molybdenum hemicarbide (P3̄1m, no. 162), (101̄0) surface, t_film = 18.0 Å by hybrid DFT (HSE06) (remark: doubtful: it includes the strain energy of another functional's geometry) => γ_surf 3.3 J m-2
Si₄C₃Ge (Pmc2₁, no. 26), (010) surface, t_film = 11.3 Å by hybrid DFT (HSE06) => γ_surf 1.6 J m-2
V₅Mo₄Rh (P4/mmm, no. 123), (101) surface, t_film = 5.9 Å by hybrid DFT (HSE06) (remark: doubtful: it includes the strain energy of another functional's geometry) => γ_surf 3.2 J m-2
Fe7Co2 (P-3m1), (0001) surface, 21.8 Å film by r²SCAN+rVV10 => γ_surf 3.4 J m-2